We ran HSE06 hybrid DFT on Tl2AgVS4 in C2/c and found that its theoretical band-gap energy is 1.95 eV.

We ran r2SCAN+rVV10 on Ca7Sb3ON in I4mm and found that its theoretical band-gap energy is 0.91 eV.